K3Y(BO3)2(100) surface [Pnnm] by r2SCAN -> surface formation energy 0.69 J/m²
CoGa2Al6(11-20) surface [P-62m], nonmagnetic calculation by r2SCAN -> surface formation energy 1.25 J/m²
SrPd5(11-21) surface [P6/mmm] by r2SCAN+rVV10 -> surface formation energy 1.61 J/m²
Sr2MgGe2O7 [P-421m], (101) surface by r2SCAN+rVV10 -> surface formation energy 1.13 J/m²
Ta2MnB2(110) surface [P4/mbm] by r2SCAN+rVV10 -> surface formation energy 3.77 J/m²
CaCu6Ge2 [R-3m], (0001) surface by r2SCAN -> surface formation energy 1.02 J/m²
brannerite-type ZnV2O6(111) surface [C2/m] by r2SCAN -> surface formation energy 0.66 J/m²
Cu3ScSe3(10-11) surface [R-3] by r2SCAN -> surface formation energy 0.42 J/m²
LiAg3O4 [P-1], (110) surface by r2SCAN -> surface formation energy 0.72 J/m²
SrLaEuNbO6(001) surface [P-1] by r2SCAN (remark: may be polar) -> surface formation energy 0.97 J/m²
NaMg4Ga [Pmma], (001) surface by r2SCAN -> surface formation energy 0.44 J/m²
Tb2TeS2(011) surface [Immm] by r2SCAN -> surface formation energy 0.41 J/m²
Co3Al2B2 [P2/m], (10-1) surface by r2SCAN -> surface formation energy 1.88 J/m²
SrGa2O4(011) surface [Pnma] by r2SCAN -> surface formation energy 1.15 J/m²
Fe3GaGe2(11-21) surface [P6/mmm] by r2SCAN -> surface formation energy 1.65 J/m²
Cs2GeSe3(001) surface [C2/m] by r2SCAN+rVV10 -> surface formation energy 0.24 J/m²